Simulation summary

hydroxylated (001) face of monoclinic-phase ZrO2 bearing 7.5 bridging OH groups per square nanometer, surface Zr atom (bonded to 6 O, and to N of the adsorbate; 1.1 Å below the adsorbate-free surface's top heavy atom) beside the adsorbed product of the step O-H* + Ta(NMe2)5 → O-Ta(NMe2)4* + HNMe2, coverage 0.93 per nm² by r²SCAN+rVV10 (remark: the product may have lower forms) -> length of the shortest zirconium–oxygen bond 2.05 angstrom, longest Zr–O bond 2.25 angstrom, Zr(surface)-N(adsorbate) bond distance 2.54 angstrom